[HSE06 ΔSCF on r2SCAN+rVV10 geometries] OH-terminated m-HfO2(001) (7.6 bridging OH nm⁻²), surface O atom (bonded to 2 Hf, and to Al of the adsorbate; 0.2 Å below the adsorbate-free surface's top heavy atom) beside the adsorbed product of the step O-H* + AlCl3 → O-AlCl2* + HCl, adsorption density 0.95 nm⁻² (remark: its lab check passed, but had no case like this; the product may have lower forms): BE(O 1s) relative to E_vac of the surface prior to adsorption (single-line experimental calibration) = 535.79 eV, ΔBE(O 1s) vs. the substrate peak = 0.48 eV
[HSE06] monoclinic ZrO2, Nb replacing Zr next to C replacing O, minimum-energy configuration at every charge state (remark: not checked against measurements): lowest principal value of the defect elastic dipole, q = +3, Fermi energy at the valence-band maximum (expansion positive) = -2.6 eV, middle eigenvalue of the elastic dipole tensor, charge state +3, E_F at the valence band maximum (positive for lattice expansion) = 1.9 eV, largest elastic dipole eigenvalue at charge +3, Fermi energy at the valence-band maximum (positive if the lattice expands) = 9.7 eV
[HSE06] H interstitial defect in a-In-Ga-Sn-Zn-O (In:Ga:Sn:Zn = 2:1:1:2 at.), electron chemical potential at the CBM, 18 sampled sites that can bind excess electrons (remark: a learned potential made the glass; not checked against measurements): fraction of sites with stable charge state +1 = 100 %
[TASK on r2SCAN geometries] AlSb (space group F-43m) doped with 2.7×10²⁰ cm⁻³ O occupying 1.56% of the Sb sublattice, neutral dopant array, unrelaxed cell (undoped r2SCAN+rVV10 lattice), site symmetry 3m, SOC off (remark: not checked against measurements): ΔE on doping (lowest sublevel of the split CB edge, majority spin) = -0.014 eV, majority-spin spectral weight of the lowest CBM sublevel = 84 %, doping-induced shift of the second-lowest majority-spin CBM sublevel = 0.237 eV, percentage spectral weight of the second-lowest split CBM level, majority-spin channel = 7 %